Simulation summary

Crystal	Symmetry	Functional	Calculated smallest direct gap from G0W0 with spin-orbit coupling [eV]	Calculated difference between the direct and fundamental band gaps (G0W0+SOC) [eV]
ordered Mg₀.₂Cd₀.₈Te	P3m1, trigonal	G0W0 from r2SCAN (with r2SCAN's spin-orbit coupling added)	1.73	0.00
Bi2MgHfO6	R3	G0W0 from r2SCAN (with r2SCAN's spin-orbit coupling added)	4.20	0.14
GaSiSe3	P-31m	G0W0 from r2SCAN (with r2SCAN's spin-orbit coupling added)	2.03	0.27
LiGe₂N₃	Cmc2₁, orthorhombic	G0W0 from r2SCAN (with r2SCAN's spin-orbit coupling added)	4.78	0.00
GaSiS₃	P-31m, trigonal	G0W0 from r2SCAN (with r2SCAN's spin-orbit coupling added)	3.01	0.52
Al2Si2O7	C2/c	G0W0 from r2SCAN	8.93	0.00
WZnSr₂O₆	P2₁/c, monoclinic	G0W0 from r2SCAN (with r2SCAN's spin-orbit coupling added)	4.99	0.04
RbSbSe₂	P-1, triclinic	G0W0 from r2SCAN (with r2SCAN's spin-orbit coupling added)	2.73	0.03